Computed values

According to HSE06, rhombohedral Mg10Li4Na2O13 [R-3m] has a theoretical VBM–CBM gap of 0.00 eV.
At the r²SCAN level, the (213) surface of FeRhAl2 [I4/mmm] shows an E_surf of 2.14 J m-2.
According to r²SCAN+rVV10, rhombohedral ordered Mg0.25Zn0.75O [R3m] has a formation energy from the elements of -1.97 eV per atom.
At the r²SCAN+rVV10 level, the (100) surface of needle-like SrHfSe3 [Pnma] shows a valence band maximum below the vacuum level of 6.02 eV.
According to derived from a search for surface states (r²SCAN), orthorhombic IrAsS [Pca2_1] has a bulk bandgap retention at the surface with a semilocal functional of 67 %.
At the HSE06 level, tetragonal CdCu8Mg7P8 [P-4m2] shows a theoretical VBM–CBM gap of 1.23 eV.
At the r²SCAN+rVV10 level, orthorhombic IrNiSb2 [Pnnm] shows a ρ of 11.26 g cm⁻³, a signed distance to the hull of all other phases (positive above) of 32 meV per atom, an atomization energy per atom of 4.81 eV per atom and a DOS at E_F of 0.40 per eV per atom.
According to PBEsol, He_i in triclinic HgPt6Pd2BaSi8 [P1] (remark: with one Ba atom pushed out of its site) has a He binding energy (one added atom) of -0.17 eV and a ΔV on adding one He atom of 0.7 Å^3.
At the r²SCAN level, trigonal GdHf16TaC9N36 [P3m1] shows a ρ of 8.11 g cm⁻³, a signed distance to the hull of all other phases (positive above) of 17 meV per atom and an atomization energy per atom of 6.89 eV per atom.
At the an independent-particle absorption spectrum (r²SCAN+rVV10, shifted to G0W0's gap) level, trigonal CdAs2O6 [P-31m] (gap: G0W0, wavelength: 589, thickness: 500) shows a theoretical offset of the absorption edge above E_g of 0.50 eV, a real refractive index (589 nm) of 1.88 and a birefringence (λ = 589 nm) of 0.049.
At the r²SCAN level, the (010) orthorhombic GaW2GeSi2 surface [Aem2] shows an E_surf of 2.13 J m-2.
According to r²SCAN, the (41-50) surface of Y3Pt4 [R-3] has an E_surf of 1.32 J m-2.